Computed values

Q: What does DFT-r2SCAN give for ZrNbAl2Ga2 [Imm2]?
A: The mean distance from Ga to its 6 nearest neighbours is 2.582 Å.

Task: estimate the evGW0@r2SCAN result for ordered ZnSn0.5Ge0.5O3 [R3].
Answer: theoretical band gap 4.2 eV

Task: estimate the DFT-PBEsol result for YLu5O9 [P3m1].
Answer: lowest optical phonon at the zone centre (negative if imaginary) 48.98 cm⁻¹, mean electronic relative permittivity 4.609, mean lattice thermal conductivity at 300 K 3.009 W/(m K), lattice thermal conductivity across the c axis at 300 K 3.214 W/(m K), lattice thermal conductivity along the c axis at 300 K 2.599 W/(m K) and mean lattice thermal conductivity at 300 K with a single isotope of each element 3.010 W/(m K)

Q: What does DFT-PBEsol give for PdBa3As4 [Immm]?
A: The volume is 29 Å³/atom.